First-principles data

When Cu5Ag3 in I4/mmm is calculated with GGA-PBEsol (remark: doubtful: the cell and its end members may not have kept one structure), the ΔE_mix vs. Fm-3m Ag and Fm-3m Cu is 108.3 meV per atom.